Simulation summary

At the r²SCAN shifted to the HSE06 gap level, CsLiThF6 [P312, trigonal] shows a long-wavelength limit of the optical refractive index n∞ of 1.42, a high-frequency dielectric constant of 2.03, a refractive index at a wavelength of 589 nm of 1.43, a long-wavelength birefringence of 0.013, a Δn at 589 nm of 0.013 and an Abbe's number of 84.
At the r²SCAN+rVV10 shifted to the HSE06 gap level, C3H7NO7Zn [P2_12_12_1, orthorhombic] shows a long-wavelength limit of the optical refractive index n∞ of 1.54, a high-frequency dielectric constant of 2.38, a refractive index at a wavelength of 589 nm of 1.55, a long-wavelength birefringence of 0.040, a Δn at 589 nm of 0.041 and an Abbe's number of 61.
At the r²SCAN+rVV10 shifted to the HSE06 gap level, Pd4Te3Br4 [P-1] shows a long-wavelength limit of the optical refractive index n∞ of 3.20, a high-frequency dielectric constant of 10.3, a refractive index at a wavelength of 589 nm of 3.78, a long-wavelength birefringence of 0.304, a Δn at 589 nm of 0.279 and an E_onset (direct absorption, α = 1/μm) of 1.54 eV.
According to r²SCAN shifted to the HSE06 gap, NaGaS2 [I-42d, tetragonal] has a long-wavelength limit of the optical refractive index n∞ of 2.10, a high-frequency dielectric constant of 4.40, a refractive index at a wavelength of 589 nm of 2.18, a long-wavelength birefringence of 0.056, a Δn at 589 nm of 0.055 and an Abbe's number of 19.
According to r²SCAN+rVV10 shifted to the HSE06 gap, PuIBrF [R3m, rhombohedral] has a long-wavelength limit of the optical refractive index n∞ of 1.99, a high-frequency dielectric constant of 3.96, a refractive index at a wavelength of 589 nm of 2.06, a long-wavelength birefringence of 0.017, a Δn at 589 nm of 0.026 and an E_onset (direct absorption, α = 1/μm) of 2.69 eV.
At the r²SCAN+U shifted to the HSE06 gap level, CoSn2O5 [Cmcm, orthorhombic] shows a long-wavelength limit of the optical refractive index n∞ of 1.92, a high-frequency dielectric constant of 3.69, a refractive index at a wavelength of 589 nm of 1.97, a long-wavelength birefringence of 0.061, a Δn at 589 nm of 0.069 and an E_onset (direct absorption, α = 1/μm) of 3.45 eV.
According to r²SCAN shifted to the HSE06 gap, KDyP4O12 [C2/c, monoclinic] has a long-wavelength limit of the optical refractive index n∞ of 1.61, a high-frequency dielectric constant of 2.58, a refractive index at a wavelength of 589 nm of 1.62, a long-wavelength birefringence of 0.027, a Δn at 589 nm of 0.028 and an Abbe's number of 81.
At the r²SCAN+rVV10 shifted to the HSE06 gap level, Cs2Sc2USe6 [C2/m, monoclinic] shows a long-wavelength limit of the optical refractive index n∞ of 2.23, a high-frequency dielectric constant of 4.96, a refractive index at a wavelength of 589 nm of 2.35, a long-wavelength birefringence of 0.171, a Δn at 589 nm of 0.238 and an E_onset (direct absorption, α = 1/μm) of 2.61 eV.
According to r²SCAN+rVV10 shifted to the HSE06 gap, Rb2Ag2ThS4 [C2/m] has a long-wavelength limit of the optical refractive index n∞ of 2.29, a high-frequency dielectric constant of 5.23, a refractive index at a wavelength of 589 nm of 2.42, a long-wavelength birefringence of 0.136, a Δn at 589 nm of 0.183 and an E_onset (direct absorption, α = 1/μm) of 2.88 eV.
At the r²SCAN shifted to the HSE06 gap level, La3CrWO6S3 [P6_3/m, hexagonal] shows a long-wavelength limit of the optical refractive index n∞ of 2.48, a high-frequency dielectric constant of 6.16, a refractive index at a wavelength of 589 nm of 2.64, a long-wavelength birefringence of 0.131, a Δn at 589 nm of 0.161 and an E_onset (direct absorption, α = 1/μm) of 2.69 eV.
According to r²SCAN+rVV10 shifted to the HSE06 gap, C14H18Cl2N2O2 [P-1, triclinic] has a long-wavelength limit of the optical refractive index n∞ of 1.74, a high-frequency dielectric constant of 3.03, a refractive index at a wavelength of 589 nm of 1.78, a long-wavelength birefringence of 0.241, a Δn at 589 nm of 0.288 and an Abbe's number of 25.
According to r²SCAN+U shifted to the HSE06 gap, CdNiF5 [C2/c, monoclinic] has a long-wavelength limit of the optical refractive index n∞ of 1.68, a high-frequency dielectric constant of 2.83, a refractive index at a wavelength of 589 nm of 1.73, a long-wavelength birefringence of 0.240, a Δn at 589 nm of 0.290 and an Abbe's number of 16.
According to r²SCAN shifted to the HSE06 gap, ordered In0.5Al0.5F2 [I4/mcm, tetragonal] has a long-wavelength limit of the optical refractive index n∞ of 1.79, a high-frequency dielectric constant of 3.20, a refractive index at a wavelength of 589 nm of 1.86, a long-wavelength birefringence of 0.138, a Δn at 589 nm of 0.183 and an Abbe's number of 15.
According to r²SCAN+U shifted to the HSE06 gap, Sr2Ti2O5 [Cc] has a long-wavelength limit of the optical refractive index n∞ of 2.15, a high-frequency dielectric constant of 4.60, a refractive index at a wavelength of 589 nm of 2.44, a long-wavelength birefringence of 0.093, a Δn at 589 nm of 0.173 and an E_onset (direct absorption, α = 1/μm) of 1.57 eV.
At the r²SCAN shifted to the HSE06 gap level, LiAg2PS4 [I-4, tetragonal] shows a long-wavelength limit of the optical refractive index n∞ of 2.34, a high-frequency dielectric constant of 5.46, a refractive index at a wavelength of 589 nm of 2.46, a long-wavelength birefringence of 0.059, a Δn at 589 nm of 0.073 and an Abbe's number of 14.
At the r²SCAN shifted to the HSE06 gap level, MgCd4O5 [I4/m] shows a long-wavelength limit of the optical refractive index n∞ of 2.16, a high-frequency dielectric constant of 4.66, a refractive index at a wavelength of 589 nm of 2.28, a long-wavelength birefringence of 0.020, a Δn at 589 nm of 0.022 and an E_onset (direct absorption, α = 1/μm) of 2.72 eV.
At the r²SCAN+rVV10 shifted to the HSE06 gap level, Fr2RbPuCl6 [Fm-3m, cubic] shows a long-wavelength limit of the optical refractive index n∞ of 1.58, a high-frequency dielectric constant of 2.50, a refractive index at a wavelength of 589 nm of 1.60, an Abbe's number of 58, an E_onset (direct absorption, α = 1/μm) of 5.87 eV and a calculated onset energy in excess of the band gap Eg of 2.10 eV.
At the r²SCAN shifted to the HSE06 gap+SOC level, ScIn2NpO8 [Cmmm, orthorhombic] shows a long-wavelength limit of the optical refractive index n∞ of 2.19, a high-frequency dielectric constant of 4.78, a refractive index at a wavelength of 589 nm of 2.35, a long-wavelength birefringence of 0.176, a Δn at 589 nm of 0.205 and an E_onset (direct absorption, α = 1/μm) of 2.27 eV.
At the r²SCAN+U+rVV10 shifted to the HSE06 gap level, LiTl2VCl6 [C2/m, monoclinic] shows a long-wavelength limit of the optical refractive index n∞ of 1.95, a high-frequency dielectric constant of 3.82, a refractive index at a wavelength of 589 nm of 2.00, a long-wavelength birefringence of 0.034, a Δn at 589 nm of 0.041 and an Abbe's number of 25.
At the r²SCAN+rVV10 shifted to the HSE06 gap level, monoclinic GeAs shows a long-wavelength limit of the optical refractive index n∞ of 3.63, a high-frequency dielectric constant of 13.2, a refractive index at a wavelength of 589 nm of 4.28, a long-wavelength birefringence of 0.040, a Δn at 589 nm of 0.614 and an E_onset (direct absorption, α = 1/μm) of 1.31 eV.
According to r²SCAN shifted to the HSE06 gap, ordered MgSn0.5Ge0.5P2 [I-4, tetragonal] has a long-wavelength limit of the optical refractive index n∞ of 2.86, a high-frequency dielectric constant of 8.16, a refractive index at a wavelength of 589 nm of 3.23, a long-wavelength birefringence of 0.047, a Δn at 589 nm of 0.095 and an E_onset (direct absorption, α = 1/μm) of 2.49 eV.
At the r²SCAN+U shifted to the HSE06 gap level, Cs2MnO4 [Pnma, orthorhombic] shows a long-wavelength limit of the optical refractive index n∞ of 1.85, a high-frequency dielectric constant of 3.41, a refractive index at a wavelength of 589 nm of 1.98, a long-wavelength birefringence of 0.034, a Δn at 589 nm of 0.104 and an E_onset (direct absorption, α = 1/μm) of 2.09 eV.
According to r²SCAN+rVV10 shifted to the HSE06 gap, Bi4Po3S3 [R3m] has a long-wavelength limit of the optical refractive index n∞ of 4.82, a high-frequency dielectric constant of 23.2, a refractive index at a wavelength of 589 nm of 5.53, a long-wavelength birefringence of 0.436, a Δn at 589 nm of 0.427 and an E_onset (direct absorption, α = 1/μm) of 0.53 eV.
According to r²SCAN shifted to the HSE06 gap, Tl4Mo5O17 [P-1] has a long-wavelength limit of the optical refractive index n∞ of 2.20, a high-frequency dielectric constant of 4.84, a refractive index at a wavelength of 589 nm of 2.29, a long-wavelength birefringence of 0.080, a Δn at 589 nm of 0.086 and an Abbe's number of 17.
At the r²SCAN shifted to the HSE06 gap level, Li5AlSi2O8 [C2, monoclinic] shows a long-wavelength limit of the optical refractive index n∞ of 1.57, a high-frequency dielectric constant of 2.46, a refractive index at a wavelength of 589 nm of 1.58, a long-wavelength birefringence of 0.011, a Δn at 589 nm of 0.012 and an Abbe's number of 73.
According to r²SCAN+U+rVV10 shifted to the HSE06 gap, C3H8MnN2O6 [Pna21] has a long-wavelength limit of the optical refractive index n∞ of 1.55, a high-frequency dielectric constant of 2.40, a refractive index at a wavelength of 589 nm of 1.56, a long-wavelength birefringence of 0.024, a Δn at 589 nm of 0.025 and an Abbe's number of 54.
According to r²SCAN shifted to the HSE06 gap, V4O5(AsO4)2 [P1, triclinic] has a long-wavelength limit of the optical refractive index n∞ of 2.24, a high-frequency dielectric constant of 5.00, a refractive index at a wavelength of 589 nm of 2.38, a long-wavelength birefringence of 0.160, a Δn at 589 nm of 0.252 and an Abbe's number of 8.2.
At the r²SCAN+U+rVV10 shifted to the HSE06 gap level, Cs2CaCrBr6 [C2/m] shows a long-wavelength limit of the optical refractive index n∞ of 1.75, a high-frequency dielectric constant of 3.06, a refractive index at a wavelength of 589 nm of 1.78, a long-wavelength birefringence of 0.027, a Δn at 589 nm of 0.029 and an Abbe's number of 29.
At the r²SCAN shifted to the HSE06 gap+SOC level, AgAt [F-43m] shows a long-wavelength limit of the optical refractive index n∞ of 2.65, a high-frequency dielectric constant of 7.01, a refractive index at a wavelength of 589 nm of 2.52, an E_onset (direct absorption, α = 1/μm) of 0.71 eV, a calculated onset energy in excess of the band gap Eg of 0.00 eV and an E_onset (direct absorption, α = 10/μm) of 2.45 eV.
At the r²SCAN shifted to the HSE06 gap level, SrZrO3 [P4/mbm, tetragonal] shows a long-wavelength limit of the optical refractive index n∞ of 1.98, a high-frequency dielectric constant of 3.92, a refractive index at a wavelength of 589 nm of 2.02, a long-wavelength birefringence of 0.008, a Δn at 589 nm of 0.008 and an Abbe's number of 38.
According to r²SCAN shifted to the HSE06 gap, K2Hf(PO4)2 [P-3, trigonal] has a long-wavelength limit of the optical refractive index n∞ of 1.58, a high-frequency dielectric constant of 2.51, a refractive index at a wavelength of 589 nm of 1.60, a long-wavelength birefringence of 0.002, a Δn at 589 nm of 0.002 and an Abbe's number of 60.
According to r²SCAN+rVV10 shifted to the HSE06 gap, C10H40Mn2N10S6Sn2 [P-1, triclinic] has a long-wavelength limit of the optical refractive index n∞ of 1.79, a high-frequency dielectric constant of 3.19, a refractive index at a wavelength of 589 nm of 1.83, a long-wavelength birefringence of 0.077, a Δn at 589 nm of 0.093 and an Abbe's number of 24.